When a Na-for-Ga substitution (NaGa) in ordered Ga0.875Al0.125As (F-43m) (ordered alloy, 24g site, 4 As neighbours at a mean 2.46 Å) is calculated with r2SCAN with HSE06 band edges (remark: a lower state may be missing; a further charge may be stable), the highest stable charge is 0.00 e and the lowest stable charge is -2 e. When the reaction 1/2 N2(g) → N(surface) on N-covered Mo(211) at a coverage of 2.1 N atoms/nm², starting from the clean surface (in-plane supercell area: 0.97 nm2) is calculated with rev-vdW-DF2//r2SCAN+rVV10 (remark: r2SCAN+rVV10 missed its lab check; its electronic state is in doubt; r2SCAN+rVV10's magnetism here may be an artefact), the mean reaction energy (from zero up to this coverage) is -1.57 eV and the mean reaction energy (from 1.0 per nm² up to this coverage) is -1.69 eV. We ran DD-PBE0 on HSE06 geometries on the Bi–Si complex (Bi_Si–Si_i) in Si-I (charge 0, spin 1/2, about Cs symmetry, nucleus: Si with 3 Si at 2.29 to 2.34 Å and 1 Bi at 2.53 Å, part of the defect, 2.53 Å from the atom with the most spin) (remark: the isotropic part lacks core polarization) and found that its isotropic ²⁹Si hyperfine coupling a is 5.59 MHz and its axial ²⁹Si hyperfine coupling b (A∥ = a + 2b) is -1.14 MHz. When a Zn-for-Y substitution (ZnY) in bixbyite Y2O3 (Y sublattice position coordinated by 6 O atoms, mean separation 2.28 Å, total spin magnetization 1 μB (charge state -2), 0 μB (charge state -3)) is calculated with HISS (remark: it has rearranged away from the named sites; one charge is never the lowest (negative U); such values missed their lab check), the relaxation energy (charge -2, from the geometry of charge -3) is 1.56 eV, the Huang Rhys factor (charge -2, from the geometry of charge -3) is 40, the effective phonon energy (charge -2, along the -2/-3 configuration coordinate) is 35 meV, the relaxation energy (charge -3, from the geometry of charge -2) is 1.41 eV, the Huang Rhys factor (charge -3, from the geometry of charge -2) is 44 and the effective phonon energy (charge -3, along the -2/-3 configuration coordinate) is 28 meV. When N2H4 on clean Ni(111) (molecular adsorption, coverage 1.20 nm⁻²) is calculated with vdW-DF2, the shortest bond from adsorbate N to surface Ni is 2.12 Å. When interstitial oxygen at the 30° Shockley partial with an gallium core in GaAs (F-43m) (Burgers vector 1/6⟨112⟩, line along ⟨110⟩, glide plane (111), core structure: glide set, with its core atoms paired along the line, one defect per 16.0 Å of line) is calculated with HSE06 on r2SCAN geometries (remark: the same calculation in r2SCAN missed its lab check in Si), the binding energy to the dislocation (positive if they attract, charge 0) is 1.40 eV. We ran harmonic transition-state theory on RPBE//rev-vdW-DF2 on cleavage of iodine from surface-bound AlCl2I, with AlCl2 and I both staying adsorbed, on NiAl(100) terminated by aluminum and found that its log10 of the forward rate constant in s⁻¹ (200 °C) is 10.9, its log10 of the forward rate constant in s⁻¹ (300 °C) is 11.3, its log10 of the forward rate constant in s⁻¹ (400 °C) is 11.5, its log10 of the backward rate constant in s⁻¹ (300 °C, per site at unit coverages) is 9.2 and its log10 of the reaction probability per collision from the gas (300 °C) is 0.0. We ran r2SCAN on HSE06 geometries on Y on Ge's site in α-quartz GeO2 (P3121) (charge +1, spin 1, about C1 symmetry, nucleus: Y with 7 O at 2.01 to 2.87 Å, part of the defect, 3.27 Å from the atom with the most spin) (remark: a lower, rearranged state exists; the ground state is unsure; the isotropic part lacks core polarization) and found that its isotropic ⁸⁹Y hyperfine coupling a is 3.12 MHz and its axial ⁸⁹Y hyperfine coupling b (A∥ = a + 2b) is 0.09 MHz. When a CH3CH(CH2)CH3 overlayer on the Al/Cu-terminated θ-CuAl2(101) surface (periodic surface cell of 1.41 square nanometres) is calculated with r2SCAN+rVV10//rev-vdW-DF2 (remark: not checked against measurements; the surface itself rearranges), the mean formation energy per adsorbate (5.0 per nm², against CH4(g) and H2(g)) is 2.46 eV and the mean formation energy per adsorbate (5.7 per nm², against CH4(g) and H2(g)) is 2.83 eV. When a slab of hexagonal wurtzite Zn0.67Mg0.33O(0001) in contact on both sides with the B-terminated surface of short-circuited ZrB2(0001) electrodes (single-domain ordered alloy film of 8 cation planes, less abundant cation in zigzag chains, atomically sharp contacts to AlB2-type ZrB2 strained to the film) is calculated with RPBE on r2SCAN+rVV10 geometries (remark: the same calculation in HSE06 missed its lab check; carriers spilled into the film in r2SCAN+rVV10, so barriers and fields reflect a pinned band edge, not the interface), the electron barrier (interface that the polarization points away from) is -1.17 eV, the electron barrier (interface that the polarization points toward) is 0.97 eV, the hole barrier (interface that the polarization points away from) is 2.97 eV and the hole barrier (interface that the polarization points toward) is 0.82 eV. When a Mo atom (bonded to 2 O and 2 Cl, and to P of the surface) of intact adsorbed MoO2Cl2 on InP(110) (clean surface) (surface coverage 0.68 nm⁻²) is calculated with r2SCAN+rVV10, the shortest bond length Mo-O is 1.72 Å, the longest bond length Mo-O is 1.74 Å, the shortest bond length Mo-Cl is 2.28 Å, the longest bond length Mo-Cl is 2.42 Å, the bond length Mo-P (to the surface) is 2.56 Å and the height above the adsorbate-free surface's top heavy atom is 1.5 Å. When orthorhombic Hf0.5Zr0.5O2 (space group Pbca, antipolar) (in-plane cell vectors of the polar phase's (101) plane scaled by -2% biaxial strain, own orientation of lowest energy, one special quasi-random Hf16Zr16O64 cell) is calculated with r2SCAN+rVV10, the effective coordination number of Hf is 6.8, the mean bond length of Hf is 2.123 Å, the effective coordination number of Zr is 6.8, the mean bond length of Zr is 2.135 Å, the effective coordination number of O is 3.4 and the mean bond length of O is 2.127 Å. We ran harmonic transition-state theory on r2SCAN+rVV10//rev-vdW-DF2 on the reaction Si(CH3)3(OC(CH3)(CHC(CH3)(O)))* → Si(CH3)2(OC(CH3)(CHC(CH3)(O)))* + CH3* on Co(0001) (remark: the same calculation in rev-vdW-DF2 missed its lab check on barriers; DFT didn't follow the whole path) and found that its log10 of the forward rate constant in s⁻¹ (200 °C) is -0.9, its log10 of the forward rate constant in s⁻¹ (300 °C) is 1.3, its log10 of the forward rate constant in s⁻¹ (400 °C) is 2.9 and its log10 of the reaction probability per collision from the gas (300 °C) is -0.1. When an As-for-Te substitution (AsTe) in zinc-blende CdTe (F-43m) (total magnetization (μB): 1 for q = 0, 0 for q = -1) is calculated with HISS (remark: one charge is never the lowest (negative U); such barriers missed their lab check, and real ones can be far lower), the classical capture barrier from the configuration-coordinate curves (electron capture at charge 0) is 0.29 eV. We ran r2SCAN ΔSCF on r2SCAN+rVV10 geometries on a Si atom (in C4H12NSi; bonded to 2 H and N, and to Si of the surface) of the adsorbed product of the step Si-H* + SiH2(NEt2)2 → Si-SiH2(NEt2)* + HNEt2 on hydrogen-passivated Si0.5Ge0.5(100)-2×1 surface (one H on each dimer atom) (surface coverage 0.82 nm⁻²) (remark: not checked against measurements; one random arrangement of the alloy; the product may have lower forms) and found that its core-level Si 2p3/2 binding-energy shift (relative to Si bonded to 2 H and 2 N in gaseous SiH2(NEt2)2) is -1.24 eV, its initial-state part of the Si 2p3/2 shift (relative to Si bonded to 2 H and 2 N in gaseous SiH2(NEt2)2) is 0.68 eV and its final-state (screening) part of the Si 2p3/2 shift (relative to Si bonded to 2 H and 2 N in gaseous SiH2(NEt2)2) is -1.92 eV. When the gas-phase dissociation AsMe2(NHtBu)⁺ → AsMe(NHtBu) + CH3⁺ is calculated with ωB97M-V//ωB97X-D3(BJ) (remark: not checked against measurements), the dissociation energy at 0 K is 4.90 eV.